Calculated properties

[r²SCAN] ScNi8P2(001) (C2/m), 20.2 Å thick: N(E) within ~0.2 eV of EF = 0.673 states/eV per atom
[PBEsol] Mn14FeCo (P4/mmm), V_Mn[0] defect (site 4 of 5), 32-site supercell, all Δμ = 0 relative to the elemental phases (remark: doubtful): defect formation enthalpy ΔHf = 2.9 eV
[PBEsol] Pb3O4 (Pbam), V substituting for Pb (site 1 of 2), 1 in 12 (remark: doubtful): net magnetic moment of the simulation cell (spin only) = 0.500 μB, largest local magnetic moment (spin contribution) = 0.154 μB
[HSE06] In3Ga5P2As6 (P1), Si_In defect (site 3 of 3), sublattice concentration 1/6: theoretical widest band gap in the vicinity of the Fermi level = 0.876 eV, theoretical gap between the highest occupied and lowest unoccupied levels = 0.000 eV
[r²SCAN] CrRhNi2 (F222) (remark: doubtful): unit cell dimension a = 5.100 Å, cell length b = 5.106 Å, lattice constant c = 7.307 Å
[r²SCAN] Mn3Fe2Pd2Ni3 (P4mm): N(E) within ~0.4 eV of EF = 0.510 states/eV per atom, spin polarization near EF = -49.08 %, largest local magnetic moment (spin contribution) = 3.843 μB
[PBEsol] A15 Ta3Si (Pm-3n): bulk modulus K = 211 GPa
[WC] La4SbSe2S (Imma), V_Sb[0] defect, supercell of 32 atoms: N(E) within ~0.4 eV of EF = 0.604 states/eV per atom
[PBEsol] Ba2N(11-20) (R-3m), 9.9 Å thick: N(E) within ~0.2 eV of EF = 0.449 states/eV per atom
[r²SCAN] Pb3SnS2Se2(110) (P4/mmm), 14.9 Å thick: CBM depth below vacuum = 3.6 eV
[r2SCAN+SOC] BaMg5Pt2(010) (Immm), 12.2 Å thick: vacuum work function = 3.1 eV
[HSE06] TaNb7N4 (P3m1), V_N[0] defect (site 1 of 4), supercell of 48 atoms: N(E) within ~0.4 eV of EF = 0.401 states/eV per atom
[PET-OMat-S (machine-learned potential)] Ga2AlN3 (Pm), V_Ga[0] defect (site 4 of 4), 48-site supercell, all Δμ = 0 relative to the elemental phases: defect formation enthalpy ΔHf = 7.2 eV
[optB88-vdW] Pb2SSe(110) (I41/amd), 4.2 Å thick: CBM depth below vacuum = 3.2 eV
[M06-2X] CsK2ScP2O8 (P-3m1): theoretical widest band gap in the vicinity of the Fermi level = 9.645 eV, theoretical gap between the highest occupied and lowest unoccupied levels = 9.645 eV
[r²SCAN] ScInSe2 (R3m), Br_Se defect (site 2 of 2), sublattice concentration 1/14: unit cell dimension a = 3.863 Å, lattice constant c = 24.82 Å, average of the 3 shortest interatomic distances from the doping site = 2.814 Å
[HSE06] CdZn7S6Se2 (P1), neutral S vacancy (site 1 of 6), 32-atom cell: theoretical widest band gap in the vicinity of the Fermi level = 2.385 eV, theoretical gap between the highest occupied and lowest unoccupied levels = 2.385 eV
[SevenNet-0 (machine-learned potential)] PdCo2NiGe2 (P3m1): average volume per atom = 13 Å^3/atom
[r2SCAN+D3(BJ)] Sn4Si3Ge5 (P3m1), neutral Sn-on-Si antisite (site 1 of 3), 36-atom cell, from the pure elements (remark: doubtful: it includes the strain energy of another functional's geometry): defect formation enthalpy ΔHf = 0.1 eV
[HSE06] RuSi7Ge8 (P-4m2), far configuration (remark: doubtful: it includes the strain energy of another functional's geometry): defect pairing energy (negative when pairing is favourable) = 0.106 eV
[OFR2] RuRh2Al3 (P4/mmm), Rh_Ru[0] defect, 24-site supercell, all Δμ = 0 relative to the elemental phases (remark: doubtful: it includes the strain energy of another functional's geometry): defect formation enthalpy ΔHf = -1.0 eV
[r²SCAN] TiCo2NiSi5 (P3m1), Nb substituting for Ti, 1 in 4 (remark: doubtful: it includes the strain energy of another functional's geometry): ΔE_sub = 0.5 eV
[HSE06] CuAu-ordered CuInS2, Bi_Cu defect, sublattice concentration 1/8: theoretical widest band gap in the vicinity of the Fermi level = 0.744 eV, theoretical gap between the highest occupied and lowest unoccupied levels = 0.744 eV; vs lab value: undoped CuInS2 (chalcopyrite, I-42d): band gap 1.53 eV
[PBEsol] Zr3Ti2Ag(110) (P4/mmm), 4.3 Å thick: N(E) within ~0.2 eV of EF = 1.114 states/eV per atom
[rVV10] Mo3SeS3Te2 (Cm): bulk modulus K = 51 GPa
[HSE06] TiWCu, (100) slab, thickness ≈ 8 Å, indices referred to the ordered cell, Ni substituted for the outermost Cu: N(E) within ~0.2 eV of EF = 0.485 states/eV per atom
[SOGGA] La2PdCu3Ge4 (P-4m2), neutral Cu vacancy (5-fold site), 30-atom cell, from the pure elements (remark: doubtful: it includes the strain energy of another functional's geometry): defect formation enthalpy ΔHf = 1.2 eV
[r²SCAN] Y2Pt3CuGa4 (P-4m2), Pt_Ga[0] defect (site 3 of 3), supercell of 30 atoms: average displacement of first-nearest-neighbor atoms away from the defect site = 0.046 Å, maximum host-atom displacement = 0.518 Å
[r2SCAN+rVV10] LaCoN3 (C2/m), V_Co[0] defect, 30-site supercell, all Δμ = 0 relative to the elemental phases (remark: doubtful: it includes the strain energy of another functional's geometry): defect formation enthalpy ΔHf = 1.0 eV
[r²SCAN] YRhGa (Pnma), neutral Ga-on-Rh antisite, 24-atom cell, from the pure elements: defect formation enthalpy ΔHf = 0.6 eV
[PBEsol] Tl2CrF6 (P-3m1): average volume per atom = 15 Å^3/atom
[HSE06] Ca6Mg2O(111) (Fm-3m), 11.7 Å thick: theoretical energy band gap = 0.0 eV